At the r2SCAN+rVV10 level, the band of the symmetric C-H stretch of CH3 bonded to Mo (one mode per cell) at the reacting site after the step O-MoCl4* + AlMe3 → O-MoMeCl3* + AlMe2Cl (earlier: MoCl5 binds at O-H and loses Cl as HCl) on OH-terminated α-cristobalite SiO<sub>2</sub>(101) with 4.9 single Si-OH groups per nm² (1.6 nm² cell) (remark: not checked against measurements; the product may have lower forms) shows an IR intensity per cell with the field normal to the surface of 0.9 km/mol. According to r2SCAN+rVV10, the band of the O-H stretch of OH bonded to Si (3 modes per cell) at the reacting site after the step O-H* + HfCl4 → O-HfCl3* + HCl on OH–Si(111) with one OH on every atop site (1.2 nm² cell) (remark: not checked against measurements; an idealized termination; the product may have lower forms) has an IR intensity per cell with the field normal to the surface of 50 km/mol.